Computed values

orthorhombic Sc2GeB2 (Cmmm, No. 65) was studied in PBEsol with the coupling to phonons, where its Sommerfeld constant γ equals 8.44 mJ/(mol K²).
Within PBEsol with the coupling to phonons, hexagonal RaPdCd (P-62m, No. 189) is found to have a Sommerfeld constant γ of 3.75 mJ/(mol K²).